At the DFT-HSE06 level, Ba3Pd3Zn3GaSi2 in Cm shows an electronic density of states near the Fermi level (within about 0.4 eV) of 0.406 states/eV per atom.
According to HISS, In6SeS3 in Pm has an electronic density of states near the Fermi level (within about 0.4 eV) of 0.132 states/eV per atom and an In3Se2–In3S2 mixing energy (R-3m endmembers as reference) of 2.194 meV atom⁻¹.
According to BEEF-vdW, 1T-PdSe2 has an electronic density of states near the Fermi level (within about 0.4 eV) of 0.427 states/eV per atom.
According to AM05, Ag3Au3O4 in R-3m has an electronic density of states near the Fermi level (within about 0.4 eV) of 0.509 states/eV per atom, a C13 of 40.48 GPa, a C33 of 81.59 GPa, a highest Gamma-point phonon wavenumber of the calculated cell of 567.4 1/cm and an Au3O2–Ag3O2 mixing energy (R-3m endmembers as reference) of -1.334 meV atom⁻¹.